Calculations on anatase HfO2 (space group I4_1/amd) with r²SCAN (remark: doubtful: it includes the strain energy of another functional's geometry) yield an energy difference ΔE with respect to the fluorite structure of -37.42 meV/atom. With LDA, we obtain for anatase-type ZrO2 (remark: doubtful: it includes the strain energy of another functional's geometry) an energy difference ΔE with respect to the fluorite structure of 56.27 meV/atom.